{"formula": "Ta2TcOs", "sg": "Fm-3m", "case": "(331) surface", "xc": "DFT (r2SCAN)", "work function [eV]": 4.28}
{"formula": "orthorhombic NiMg5Nd", "sg": "Cmcm", "case": "(011) face, nonmagnetic calculation", "xc": "DFT-PBEsol", "work function [eV]": 3.25}
{"formula": "tetragonal In3Y7N2", "sg": "I4/mmm", "case": "(001) face", "xc": "r²SCAN+rVV10", "work function [eV]": 3.27}
{"formula": "Ta4V9", "sg": "R-3m", "case": "(11-23) surface", "xc": "DFT (r2SCAN)", "work function [eV]": 3.85}
{"formula": "Ba3CuAu2", "sg": "Pnma", "case": "(001) surface", "xc": "r²SCAN+rVV10", "work function [eV]": 2.66}
{"formula": "tetragonal Zn4Pd", "sg": "I4/m", "case": "(121) face", "xc": "DFT (r2SCAN)", "work function [eV]": 4.65}
{"formula": "VNiB", "sg": "Cmcm", "case": "(150) surface, no spin", "xc": "DFT (r2SCAN)", "work function [eV]": 4.78}
{"formula": "tetragonal Al2Ru", "sg": "I4/mmm", "case": "(110) face", "xc": "DFT (r2SCAN)", "work function [eV]": 4.43}
{"formula": "orthorhombic W2Si", "sg": "Fddd", "case": "(012) face", "xc": "DFT (r2SCAN)", "work function [eV]": 4.53}
{"formula": "rhombohedral Sn4AuRh2", "sg": "R-3m", "case": "(10-14) face", "xc": "DFT (r2SCAN)", "work function [eV]": 4.47}
{"formula": "La2TlN", "sg": "Cmcm", "case": "(131) surface", "xc": "DFT (r2SCAN)", "work function [eV]": 2.67}
{"formula": "orthorhombic Zn2PtSc", "sg": "Pmmn", "case": "(100) face", "xc": "DFT (r2SCAN)", "work function [eV]": 4.29}
{"formula": "W4Mo", "sg": "I4/m", "case": "(121) surface", "xc": "DFT (r2SCAN)", "work function [eV]": 4.81}
{"formula": "orthorhombic PbBe2Zr2", "sg": "Cmmm", "case": "(010) face", "xc": "DFT (r2SCAN)", "work function [eV]": 4.73}
{"formula": "VMn2B4", "sg": "Immm", "case": "(112) surface", "xc": "DFT (r2SCAN)", "work function [eV]": 4.77}
{"formula": "monoclinic Pt4La5", "sg": "C2/m", "case": "(001) face", "xc": "DFT (r2SCAN)", "work function [eV]": 2.68}
{"formula": "orthorhombic SnTbGe", "sg": "Cmcm", "case": "(041) face", "xc": "r²SCAN+rVV10", "work function [eV]": 4.39}
{"formula": "cubic Os2HfSc", "sg": "Fm-3m", "case": "(211) face", "xc": "DFT (r2SCAN)", "work function [eV]": 3.79}
{"formula": "orthorhombic Pt5Fe", "sg": "Cmmm", "case": "(131) face", "xc": "DFT (r2SCAN)", "work function [eV]": 5.44}
{"formula": "cubic PtOsNb6", "sg": "Pm-3", "case": "(221) face", "xc": "DFT (r2SCAN)", "work function [eV]": 3.84}
{"formula": "orthorhombic Hf2MgN3", "sg": "Pnma", "case": "(101) face", "xc": "DFT (r2SCAN)", "work function [eV]": 2.20}
{"formula": "Ni2Ir", "sg": "Immm", "case": "(013) surface", "xc": "DFT (r2SCAN)", "work function [eV]": 5.13}
{"formula": "tetragonal Cu9BaGe4", "sg": "I4/mcm", "case": "(110) face", "xc": "DFT (r2SCAN)", "work function [eV]": 3.01}
{"formula": "tetragonal Al3Ga2ZnTa2", "sg": "P-4m2", "case": "(111) face", "xc": "DFT (r2SCAN)", "work function [eV]": 4.36}